formula & space group & theory & result \\
\hline
KHgCrF6 & P-31c & r2SCAN+U & average Bader charge of K 0.92 e; average Bader charge of Hg 1.33 e; average Bader charge of Cr 2.06 e; average Bader charge of F -0.72 e \\
RbSeF6 & R-3m & r²SCAN & average Bader charge of Rb 0.94 e; average Bader charge of Se 2.78 e; average Bader charge of F -0.62 e \\
In2AuMg2 & I4/mmm & r²SCAN & average Bader charge of Mg 1.53 e; average Bader charge of Au -2.11 e; average Bader charge of In -0.48 e \\
Ag6SiF12 & R-3 & r²SCAN & average Bader charge of Ag 0.98 e; average Bader charge of Si 3.41 e; average Bader charge of F -0.77 e \\
Ac2(CN2)S2 & C2/m & r²SCAN & average Bader charge of Ac 2.18 e; average Bader charge of C 1.73 e; average Bader charge of N -1.66 e; average Bader charge of S -1.38 e \\
Sr2Mg6RhIr & Fm-3m & r²SCAN & average Bader charge of Sr 1.29 e; average Bader charge of Mg 1.22 e; average Bader charge of Rh -4.86 e; average Bader charge of Ir -5.01 e \\
Ag2MgBa3 & P4/mmm & r²SCAN & average Bader charge of Ba 1.05 e; average Bader charge of Mg -0.80 e; average Bader charge of Ag -1.18 e \\
GaAu6Cu2 & P42/mnm & r²SCAN & average Bader charge of Cu 0.40 e; average Bader charge of Au -0.27 e; average Bader charge of Ga 0.82 e \\